formula; theory; activation barrier from the separately adsorbed reactants [eV]
CH3C(C)C(C)CH3 + O → CH3C(C)C(C)CH2 + OH reaction with all species adsorbed on Ru(10-11); RPBE//rev-vdW-DF2; 1.23